Computed values

Within PBEsol on HSE06 geometries, Al on B's site next to Be on B's site in h-BN in P63/mmc (at the measured lattice, charge 0, spin 1/2, about C1 symmetry, nucleus: N with 3 B at 1.43 to 1.47 Å, 2.46 Å from the atom with the most spin) is found to have a ¹⁴N isotropic hyperfine coupling constant of 1.83 MHz, a nitrogen-14 anisotropic hyperfine parameter (A∥ − a)/2 of 1.41 MHz, a C_Q(¹⁴N) of 0.46 MHz and a N↑ − N↓ in the atom's Voronoi cell of 0.023 electrons. Be on Al's site next to Si on Al's site in wurtzite AlN in P63mc (charge +1, spin 1/2, about Cs symmetry, nucleus: N with 3 Al at 1.89 Å, with the most spin) was studied in HSE06, where its ¹⁴N isotropic hyperfine coupling constant equals 21.7 MHz, its nitrogen-14 anisotropic hyperfine parameter (A∥ − a)/2 equals 35.4 MHz, its C_Q(¹⁴N) equals 5.80 MHz, its η_Q equals 0.00, its N↑ − N↓ in the atom's Voronoi cell equals 0.770 electrons and its net s-electron spin within the atom's projector augmented-wave sphere equals 0.017 electrons. A N self-interstitial paired with Fe substituting for Ga (Nᵢ–Fe_Ga) in wurtzite gallium mononitride in P6₃mc, No. 186 (charge +2, spin 2, about C1 symmetry, nucleus: N with 1 N at 1.18 Å, 1 Fe at 1.96 Å and 1 Ga at 2.00 Å, part of the defect, 1.96 Å from the atom with the most spin) was studied in r²SCAN on HSE06 geometries (remark: may be spin-contaminated; in a test radical the isotropic part was over 25% off the all-electron value), where its ¹⁴N isotropic hyperfine coupling constant equals 2.42 MHz and its nitrogen-14 anisotropic hyperfine parameter (A∥ − a)/2 equals -1.41 MHz.